Computed values

Q: What does r²SCAN on r²SCAN+rVV10 geometries give for reacted OH (bonded to the surface, from which CH3 came loose) on amorphous SiO2 with 4.1 Si-CH3 per nm² (coverage 0.69 per nm²) (remark: one small patch, and a learned potential made the glass; other products may be lower)?
A: The shift of the vacuum level by the adsorbate (relative to the adsorbate-free surface) is -0.08 eV.

Task: estimate the r²SCAN on r²SCAN+rVV10 geometries result for intact adsorbed N2H4 on p(2×2) asymmetric-dimer reconstruction of clean Si(100) (coverage 0.85 × 10¹⁴ cm⁻²) (remark: at best metastable, as a reacted form is lower).
Answer: shift of the vacuum level by the adsorbate (relative to the adsorbate-free surface) -0.51 eV

Task: estimate the r²SCAN on r²SCAN+rVV10 geometries result for the adsorbed product of the step O-Hf(NMe2)3* + O3 → O-Hf(NMe2)2(NMeCH2-OOOH)* (earlier: Hf(NMe2)4 binds at O-H and loses NMe2 as HNMe2) on monoclinic HfO2(-111) hydroxylated to 2.3 bridged and 2.3 terminal OH groups/nm² (coverage 0.76 × 10¹⁴ cm⁻²) (remark: the product may have lower forms).
Answer: shift of the vacuum level by the adsorbate (relative to the adsorbate-free surface) -0.21 eV

Task: estimate the r²SCAN on r²SCAN+rVV10 geometries result for reacted 3-hexyne (inserted into a surface Si-N bond) on Si3N4 (amorphous, 4.3 NH2 + 4.3 NH per nm²) (coverage 0.86 × 10¹⁴ cm⁻²) (remark: one small patch, and a learned potential made the glass; the surface is metastable, as it has a lower form; other products may be lower).
Answer: shift of the vacuum level by the adsorbate (relative to the adsorbate-free surface) 0.08 eV

Task: estimate the r²SCAN on r²SCAN+rVV10 geometries result for intact adsorbed N2O on clean (0001) face of Al2O3 in the alpha phase (coverage 0.73 × 10¹⁴ cm⁻²).
Answer: shift of the vacuum level by the adsorbate (relative to the adsorbate-free surface) -0.36 eV